{"compound": "pristine rhodium (111) substrate", "system": "Cl atom (bonded to 3 Rh of the surface) of reacted SiCl2 (split into ClSi (on Rh) and Cl (on Rh)), coverage 1.01 per nm²", "method": "r²SCAN on r²SCAN+rVV10 geometries", "remark": "other products may be lower", "Bader charge of Cl (ground state) [e]": -0.40, "Bader charge of Cl (with the core hole, counting its charge) [e]": -0.01, "adsorbate's gain of Bader electrons with the core hole (which overstates the charge transfer)": 0.65}
{"compound": "Ru(0001)-(2×2) with 0.25 ML of O in hcp sites", "system": "Cl atom (in Cl3Ti; bonded to Ti, and to Ru of the surface; one of 2 alike) of the adsorbed product of the step TiCl4 → TiCl3* + Cl*, coverage 0.99 per nm²", "method": "r²SCAN on r²SCAN+rVV10 geometries", "remark": "the product may have lower forms", "Bader charge of Cl (ground state) [e]": -0.55, "Bader charge of Cl (with the core hole, counting its charge) [e]": -0.01, "adsorbate's gain of Bader electrons with the core hole (which overstates the charge transfer)": 0.60}
{"compound": "bare NiSi (010) substrate (Pnma axes, b < a, c)", "system": "Cl atom (bonded to W) of intact adsorbed WOCl4, coverage 0.89 per nm²", "method": "r²SCAN on r²SCAN+rVV10 geometries", "remark": "the thin slab distorts; the surface is metastable, as it has a lower form; at best metastable, as a reacted form is lower", "Bader charge of Cl (ground state) [e]": -0.50}
{"compound": "surface of dried amorphous SiO2, with exposed Si atoms under strain and 1.4 free OH per square nanometre", "system": "Cl atom (in Cl3Si; bonded to Si; accepting an H bond from O; one of 3 alike) of reacted SiCl4 (split into Cl3Si (on O) and Cl (on Si)), coverage 0.69 per nm²", "method": "r²SCAN on r²SCAN+rVV10 geometries", "remark": "one small patch, and a learned potential made the glass; the surface is metastable, as it has a lower form; other products may be lower", "Bader charge of Cl (ground state) [e]": -0.73, "Bader charge of Cl (with the core hole, counting its charge) [e]": 0.04, "adsorbate's gain of Bader electrons with the core hole (which overstates the charge transfer)": 0.10, "range of the initial-state Cl 2p3/2 shifts over the like atoms (highest less lowest) [eV]": 0.08}
{"compound": "amorphous Al2O3 bearing 7.2 OH groups per square nanometer", "system": "Cl atom (bonded to Si; accepting an H bond from O) of intact adsorbed SiH2Cl2, coverage 0.90 per nm²", "method": "r²SCAN on r²SCAN+rVV10 geometries", "remark": "one small patch, and a learned potential made the glass; the surface is metastable, as it has a lower form; a bond of the surface opens", "Bader charge of Cl (ground state) [e]": -0.76, "Bader charge of Cl (with the core hole, counting its charge) [e]": 0.02, "adsorbate's gain of Bader electrons with the core hole (which overstates the charge transfer)": 0.11}
{"compound": "H/Si(111) (1 ML, one H on each top Si)", "system": "Cl atom (in ClF, which has no bond to the surface; bonded to F) of reacted ClF3 (split into ClF (with no bond to the surface) and 2 × F (on Si)), coverage 0.87 per nm²", "method": "r²SCAN on r²SCAN+rVV10 geometries", "remark": "other products may be lower", "Bader charge of Cl (ground state) [e]": 0.38}
{"compound": "TiO2(101) (anatase, clean surface)", "system": "Cl atom (in Cl3MoO; bonded to Mo; Cl-Mo 2.29 Å) of reacted MoOCl4 (split into Cl3MoO (on O and Ti) and Cl (on Ti)), coverage 0.86 per nm²", "method": "r²SCAN on r²SCAN+rVV10 geometries", "remark": "other products may be lower", "Bader charge of Cl (ground state) [e]": -0.44, "Bader charge of Cl (with the core hole, counting its charge) [e]": 0.13, "adsorbate's gain of Bader electrons with the core hole (which overstates the charge transfer)": 0.31}
{"compound": "amorphous HfO2 with 6.7 OH per nm²", "system": "Cl atom (in Cl4MoO; bonded to Mo; one of 3 alike) of reacted MoOCl4 (split into Cl3MoO (on O) and Cl (on Hf)), coverage 0.84 per nm²", "method": "r²SCAN on r²SCAN+rVV10 geometries", "remark": "one small patch, and a learned potential made the glass; other products may be lower; less sure, as electrons probably drifted into a level that the hole pulls down", "Bader charge of Cl (with the core hole, counting its charge) [e]": 0.12, "adsorbate's gain of Bader electrons with the core hole (which overstates the charge transfer)": 0.26}
{"compound": "hydroxylated monoclinic ZrO2(-111), with 4.5 bridging OH per nm²", "system": "Cl atom (bonded to O and Zr of the surface; accepting an H bond from O) of reacted Cl2 (split into Cl (on Zr) and ClHO (with OH from the slab, on Zr)), coverage 0.75 per nm²", "method": "r²SCAN on r²SCAN+rVV10 geometries", "remark": "other products may be lower", "Bader charge of Cl (ground state) [e]": 0.14}
{"compound": "Mo(110)-(2×1) with 0.5 ML of O in threefold hollow sites", "system": "Cl atom (bonded to 3 Mo of the surface; one of 2 alike) of reacted Si2Cl6 (split into Cl4Si2 (on O) and 2 × Cl (on Mo)), coverage 0.89 per nm²", "method": "r²SCAN on r²SCAN+rVV10 geometries", "remark": "other products may be lower", "Bader charge of Cl (ground state) [e]": -0.55, "Bader charge of Cl (with the core hole, counting its charge) [e]": -0.04, "adsorbate's gain of Bader electrons with the core hole (which overstates the charge transfer)": 0.52, "range of the initial-state Cl 2p3/2 shifts over the like atoms (highest less lowest) [eV]": 0.28}
{"compound": "bare amorphous InGaZnO4", "system": "Cl atom (bonded to Ti) of intact adsorbed TiCl4, coverage 0.86 per nm²", "method": "r²SCAN on r²SCAN+rVV10 geometries", "remark": "one small patch, and a learned potential made the glass", "Bader charge of Cl (ground state) [e]": -0.48, "Bader charge of Cl (with the core hole, counting its charge) [e]": 0.11, "adsorbate's gain of Bader electrons with the core hole (which overstates the charge transfer)": 0.33}
{"compound": "Cu", "space_group": "Fm-3m", "system": "Cl substituting for Cu at an intrinsic stacking fault (ISF) on (111)", "method": "r²SCAN", "Bader charge of Cl (on the site nearest the fault plane) [e]": -0.60, "distance from Cl to its nearest atom (on the site nearest the fault plane) [Å]": 2.564, "Bader charge of Cl (far from the fault) [e]": -0.61, "distance from Cl to its nearest atom (far from the fault) [Å]": 2.598, "relaxation volume (far from the fault) [Å³]": 8.6}
{"compound": "pristine RuAl(110)", "system": "Cl atom (in Cl2Si; bonded to Si) of reacted SiCl4 (split into Cl2Si (on Ru) and 2 × Cl (on Al and Ru)), coverage 1.00 per nm²", "method": "r²SCAN on r²SCAN+rVV10 geometries", "remark": "other products may be lower", "Bader charge of Cl (ground state) [e]": -0.74, "Bader charge of Cl (with the core hole, counting its charge) [e]": -0.07, "adsorbate's gain of Bader electrons with the core hole (which overstates the charge transfer)": 0.84}
{"compound": "bare Ir(111)", "system": "Cl atom (bonded to 3 Ir of the surface) of reacted SiMeCl3 (split into CH3Cl2Si (on Ir) and Cl (on Ir)), coverage 0.98 per nm²", "method": "r²SCAN on r²SCAN+rVV10 geometries", "remark": "other products may be lower", "Bader charge of Cl (ground state) [e]": -0.37, "Bader charge of Cl (with the core hole, counting its charge) [e]": 0.00, "adsorbate's gain of Bader electrons with the core hole (which overstates the charge transfer)": 0.67}
{"compound": "Cl/Ge(111) (1 ML, one Cl on each top Ge)", "system": "surface Cl atom (bonded to Ge; level with the surface's top heavy atom; one of 9 alike)", "method": "r²SCAN on r²SCAN+rVV10 geometries", "Bader charge of Cl (ground state) [e]": -0.50, "Bader charge of Cl (with the core hole, counting its charge) [e]": 0.10}
{"compound": "Si0.5Ge0.5(100)-(2×1), with one H on each dimer atom", "system": "Cl atom (in Cl3Hf; bonded to Hf; one of 3 alike) of the adsorbed product of the step Si-H* + HfCl4 → Si-HfCl3* + HCl, coverage 0.82 per nm²", "method": "r²SCAN on r²SCAN+rVV10 geometries", "remark": "one random arrangement of the alloy; the product may have lower forms", "Bader charge of Cl (ground state) [e]": -0.60, "Bader charge of Cl (with the core hole, counting its charge) [e]": 0.09, "adsorbate's gain of Bader electrons with the core hole (which overstates the charge transfer)": 0.32, "range of the initial-state Cl 2p3/2 shifts over the like atoms (highest less lowest) [eV]": 0.05}
{"compound": "pristine NiAl(110)", "system": "Cl atom (bonded to Al and Ni of the surface) of reacted SiMe2Cl2 (split into C2H6ClSi (on Al and Ni) and Cl (on Al and Ni)), coverage 1.08 per nm²", "method": "r²SCAN on r²SCAN+rVV10 geometries", "remark": "other products may be lower", "Bader charge of Cl (ground state) [e]": -0.74, "Bader charge of Cl (with the core hole, counting its charge) [e]": -0.12, "adsorbate's gain of Bader electrons with the core hole (which overstates the charge transfer)": 0.45}
{"compound": "pristine aluminum (111) substrate", "system": "Cl atom (in Cl2MoO2; bonded to Mo) of reacted MoO2Cl2 (split into ClMo (on Al), 2 × O (on Al) and Cl (on Al)), coverage 0.91 per nm²", "method": "r²SCAN on r²SCAN+rVV10 geometries", "remark": "other products may be lower", "Bader charge of Cl (ground state) [e]": -0.56, "Bader charge of Cl (with the core hole, counting its charge) [e]": -0.01, "adsorbate's gain of Bader electrons with the core hole (which overstates the charge transfer)": 0.73}